Computed values

r²SCAN run on amorphous mixed oxide of indium, gallium and zinc in the atomic proportions 2:1:2, Zn atom (neighbours O at 1.93, 1.95 and 1.99 Å; H at 1.65 Å; nearest metal Zn at 2.73 Å; 1.65 Å from the defect) at an O vacancy holding one H (charge -1; as H on metal; the missing O was bonded to 2 In and 2 Zn; nearest metals In at 2.0 Å, Zn at 2.0 Å, In at 2.1 Å, Zn at 2.3 Å and Ga at 3.4 Å) (remark: not checked against measurements; a learned potential made the glass; it may ionize in a larger cell; metals trap two of the electrons, and in HSE06 such forms are almost never as stable as charge +1; without the cell's charged background, about 0.2 eV higher per unit of positive charge; with the core hole its sign may differ) finished: ΔE_B(Zn 1s, initial state) with respect to the pristine-film Zn average = 0.59 eV, initial-state ΔBE(Zn 1s) vs. the same atom without the defect = 0.08 eV
r²SCAN run on amorphous mixed oxide of indium, gallium and zinc in the atomic proportions 1:3:2, Zn atom (bonded to 4 O; 3.31 Å from the defect) at an O vacancy (charge 0; the missing O was bonded to 1 In and 2 Ga; nearest metals Ga at 1.8 Å, In at 1.8 Å, Ga at 2.8 Å, Ga at 3.3 Å and Zn at 3.3 Å) (remark: not checked against measurements; a learned potential made the glass; with the core hole its sign may differ) finished: ΔE_B(Zn 1s, initial state) with respect to the pristine-film Zn average = 0.06 eV, initial-state ΔBE(Zn 1s) vs. the same atom without the defect = -0.10 eV
r²SCAN run on amorphous In-Ga-Zn oxide (In:Ga:Zn = 3:1:2), Zn atom (bonded to 4 O; 3.62 Å from the defect) at interstitial H (charge -1; as H on metal; nearest metals Ga at 1.7 Å, In at 1.9 Å, In at 2.3 Å, Zn at 3.2 Å and Ga at 3.5 Å) (remark: not checked against measurements; a learned potential made the glass; usually not the lowest form at this charge; without the cell's charged background, about 0.2 eV higher per unit of positive charge; with the core hole its sign may differ) finished: ΔE_B(Zn 1s, initial state) with respect to the pristine-film Zn average = -0.56 eV, initial-state ΔBE(Zn 1s) vs. the same atom without the defect = -0.17 eV
r²SCAN run on amorphous In-Zn-O with In:Zn = 1:2, Zn atom (bonded to 4 O; 2.74 Å from the defect) at an O vacancy holding two H (charge +2; as one H on metal and a hydroxyl; the missing O was bonded to 2 In and 2 Zn; nearest metals In at 2.1 Å, Zn at 2.1 Å, Zn at 2.4 Å, In at 2.8 Å and Zn at 3.0 Å) (remark: not checked against measurements; a learned potential made the glass; without the cell's charged background, about 0.2 eV higher per unit of positive charge; with the core hole its sign may differ) finished: ΔE_B(Zn 1s, initial state) with respect to the pristine-film Zn average = 0.39 eV, initial-state ΔBE(Zn 1s) vs. the same atom without the defect = 0.39 eV
r²SCAN run on amorphous Ga-Zn-O with Ga:Zn = 1:5, Zn atom (bonded to 4 O; 2.66 Å from the defect) at interstitial H (charge -1; as H on metal; nearest metals Zn at 1.6 Å, Zn at 1.7 Å, Zn at 2.7 Å, Zn at 2.9 Å and Zn at 3.0 Å) (remark: not checked against measurements; a learned potential made the glass; usually not the lowest form at this charge; includes a lasting rearrangement of the glass; without the cell's charged background, about 0.2 eV higher per unit of positive charge; with the core hole its sign may differ) finished: ΔE_B(Zn 1s, initial state) with respect to the pristine-film Zn average = -0.19 eV, initial-state ΔBE(Zn 1s) vs. the same atom without the defect = -0.04 eV
r²SCAN run on amorphous In-Zn-O with In:Zn = 2:1, Zn atom (bonded to 4 O; 3.34 Å from the defect) at an O vacancy holding one H (charge -1; as H on metal; the missing O was bonded to 2 In and 2 Zn; nearest metals Zn at 1.8 Å, In at 1.8 Å, Zn at 2.3 Å, In at 2.3 Å and Zn at 3.3 Å) (remark: not checked against measurements; a learned potential made the glass; the structure isn't a minimum in HSE06; it may ionize in a larger cell; metals trap two of the electrons, and in HSE06 such forms are almost never as stable as charge +1; without the cell's charged background, about 0.2 eV higher per unit of positive charge; with the core hole its sign may differ) finished: ΔE_B(Zn 1s, initial state) with respect to the pristine-film Zn average = 0.27 eV, initial-state ΔBE(Zn 1s) vs. the same atom without the defect = 0.07 eV
r²SCAN run on amorphous Ga-Zn oxide (Ga:Zn = 1:1), Zn atom (with a share of the trapped electrons; neighbours O at 1.96, 2.01 and 2.21 Å; nearest metal Ga at 2.38 Å; 1.82 Å from the defect) at an O vacancy with one H 4.0 Å away (charge -1; as H on metal; the missing O was bonded to 2 Ga and 2 Zn; the metals nearest to the vacant site are Ga at 1.3 Å, Zn at 1.8 Å, Zn at 2.1 Å, Zn at 3.2 Å and Zn at 3.4 Å) (remark: not checked against measurements; a learned potential made the glass; metals trap two of the electrons; without the cell's charged background, about 0.2 eV higher per unit of positive charge; with the core hole its sign may differ) finished: ΔE_B(Zn 1s, initial state) with respect to the pristine-film Zn average = 0.19 eV, initial-state ΔBE(Zn 1s) vs. the same atom without the defect = 0.72 eV
r²SCAN run on amorphous mixed oxide of indium, gallium and zinc in the atomic proportions 1:1:2, Zn atom (bonded to 3 O; to 4 O without the defect; 2.00 Å from the defect) at an O vacancy (charge 0; the missing O was bonded to 2 Ga and 1 Zn; nearest metals Ga at 1.5 Å, Ga at 1.7 Å, Zn at 2.0 Å, Zn at 3.5 Å and Ga at 3.6 Å) (remark: not checked against measurements; a learned potential made the glass; with the core hole its sign may differ) finished: ΔE_B(Zn 1s, initial state) with respect to the pristine-film Zn average = 0.85 eV, initial-state ΔBE(Zn 1s) vs. the same atom without the defect = 0.80 eV